ordered Ge₀.₈₇₅Si₀.₁₂₅ (P4̄m2) (+1% uniaxial strain along [100]) was studied in HSE03, where its calculated VBM–CBM gap equals 0.6 eV.
Within PBEsol+SOC, Ba3Ta2CrO9 (P-3m1) is found to have a net spin moment of 0.1 μ_B/atom.